crystal & system & theory & remark & Q_Bader of N (ground state) [e] & net Bader charge of the core-ionized nitrogen atom, core-hole charge included [e] & core-hole-induced increase in the adsorbate's Bader electron count (overestimates CT) & max–min spread in initial-state N 1s chemical shifts among like atoms [eV] \\
\hline
β-Si3N4(0001) with 6.0 NH2 and 6.0 NH per nm² & N atom (in C6H19HfN4; bonded to 2 C and Hf; one of 2 alike) of the adsorbed product of the step N-Hf(NEtMe)3* + N2H4 → N-Hf(NEtMe)2(NHNH2)* + HNEtMe (earlier: Hf(NEtMe)4 binds at N-H and loses NEtMe as HNEtMe), coverage 0.67 per nm² & r2SCAN on r2SCAN+rVV10 geometries & the product may have lower forms & -1.26 & -1.19 & 0.16 & 0.28 \\